With r2SCAN+rVV10, we obtain for a free-standing (010) slab of polar orthorhombic (Pca21) ZrO2 with 6 cation layers (polarization along c, fluorine substituted for oxygen 2:1 on both surfaces, 1 O replaced per surface per 27 Å² cell) (remark: not checked against measurements) a mean cation Bader charge in cation layer 1 (counted from the surface, mean of both faces) of 2.68 e, a mean cation Bader charge in cation layer 2 (counted from the surface, mean of both faces) of 2.67 e and a mean cation Bader charge in cation layer 3 (counted from the surface, mean of both faces) of 2.68 e.
With r2SCAN+rVV10, we obtain for a free-standing (001) slab of polar orthorhombic (Pca21) HfO2 with 6 cation layers (polar axis: c, cell area: 26 Å², HF uptake: 1 per face per cell, face labels: as-cut polarization) (remark: not checked against measurements; the film left that phase as it relaxed, and what it became depends on the search) a mean cation Bader charge in cation layer 1 (counted from the polarization's positive face) of 2.64 e, a mean cation Bader charge in cation layer 2 (counted from the polarization's positive face) of 2.65 e, a mean cation Bader charge in cation layer 3 (counted from the polarization's positive face) of 2.65 e, a mean cation Bader charge in cation layer 4 (counted from the polarization's positive face) of 2.65 e, a mean cation Bader charge in cation layer 5 (counted from the polarization's positive face) of 2.65 e and a mean cation Bader charge in cation layer 6 (counted from the polarization's positive face) of 2.65 e.
Calculations on a free-standing (111) slab of polar orthorhombic (Pca21) Hf0.5Zr0.5O2 with 5 cation layers (polar axis along c, alternating Hf/Zr layers, 4 extra O per 45 Å² on each face, bound as peroxide) with r2SCAN+rVV10 (remark: not checked against measurements) yield a mean cation Bader charge in cation layer 1 (counted from the polarization's positive face) of 2.63 e, a mean cation Bader charge in cation layer 2 (counted from the polarization's positive face) of 2.67 e, a mean cation Bader charge in cation layer 3 (counted from the polarization's positive face) of 2.67 e, a mean cation Bader charge in cation layer 4 (counted from the polarization's positive face) of 2.67 e and a mean cation Bader charge in cation layer 5 (counted from the polarization's positive face) of 2.64 e.